First-principles data

| crystal | space group | case | functional | remark | isotropic hyperfine coupling constant of ¹⁷⁷Hf [MHz] | ¹⁷⁷Hf dipolar HFC A_dip (A∥ = A_iso + 2A_dip) [MHz] |
|---|---|---|---|---|---|---|
| monoclinic hafnium(IV) oxide | P2₁/c, monoclinic | vacancy on the O sublattice complexed with a Ti-on-Hf substitution, charge -2, spin 1, on the O site with 4 Hf at a mean 2.20 Å, about C1 symmetry, nucleus: Hf with 7 O at 2.04 to 2.27 Å, 3.37 Å from the atom with the most spin | DD-PBE0 on HSE06 geometries | hardly checked against measurements for such a metal; the isotropic part lacks core polarization | 3.54 | -0.16 |